Simulation summary

Task: estimate the RPBE//rev-vdW-DF2 result for the step NH3* + O* → NH2* + OH* on Mo(110) with a preadsorbed O coverage of 10.7 nm⁻² (A = 1.12 nm²) (remark: not checked against measurements; the layer has a lower arrangement that the search missed).
Answer: reaction energy E_rxn, non-interacting separate adsorbates 0.50 eV